DFT results

## glassy N53Si42O5 (2.909 g/cm3)
r²SCAN results
remark: a learned potential made the glass
static dielectric constant ε_0: 8.44